Computed values

Crystal	Symmetry	System	Theory	Computed largest Eg near the Fermi energy [eV]	Computed E_LUMO − E_HOMO [eV]
In6TeO12	R-3	S substituting for O (2-fold site), 4.17% S	HSE06	2.164	2.164
Hf2Zr3Se10	P-1	S substituting for Se (site 3 of 5), 1 in 20	r2SCAN	0.700	0.700